First-principles data

At the HSEsol level, Pb15ZnTe16 [Im-3m] shows a formation enthalpy of -0.42 eV per atom.

At the r2SCAN level, monoclinic Al4GeO8 [C2/m, monoclinic] shows a formation enthalpy of -2.96 eV per atom.

According to r2SCAN, tetragonal DyNbO4 has a formation enthalpy of -3.48 eV per atom.

According to r2SCAN, orthorhombic Sc4C2Se [Cmcm, orthorhombic] has a formation enthalpy of -1.03 eV per atom.

At the r2SCAN level, cubic InAl3As4 [P-43m, cubic] shows a formation enthalpy of -0.56 eV per atom.

At the HSE06 level, cubic Mg3NiO4 [Pm-3m, cubic] shows a formation enthalpy of -2.48 eV per atom.

At the r2SCAN level, hexagonal ZrTc2 [P63/mmc, hexagonal] shows a formation enthalpy of -0.35 eV per atom.

According to r2SCAN, rutile-type OsO2 has a formation enthalpy of -1.05 eV per atom. As measured, it has a formation enthalpy of -70.4 kcal/mol (298 K).

According to r²SCAN+rVV10, cubic Hg4Te3S [P-43m, cubic] has a formation enthalpy of -0.15 eV per atom.

At the r²SCAN+rVV10 level, orthorhombic Cd2TeS [Pmc21, orthorhombic] shows a formation enthalpy of -0.63 eV per atom.

At the r2SCAN level, tetragonal Y2CoGa8 [P4/mmm, tetragonal] shows a formation enthalpy of -0.48 eV per atom.

According to r2SCAN, monoclinic Ta11Ga4 [P2/m, monoclinic] has a formation enthalpy of -0.21 eV per atom.

According to HSE06, orthorhombic Sr4In6O13 [Iba2, orthorhombic] has a formation enthalpy of -2.00 eV per atom.

According to PBE0, Ba17Ca9SnO27 [P3m1] has a formation enthalpy of -2.60 eV per atom.

At the r²SCAN+rVV10 level, ZrTa2C2 [Immm] shows a formation enthalpy of -0.79 eV per atom.

According to r2SCAN, tetragonal K2(ClO4)Cl [P4/nmm, tetragonal] has a formation enthalpy of -1.03 eV per atom.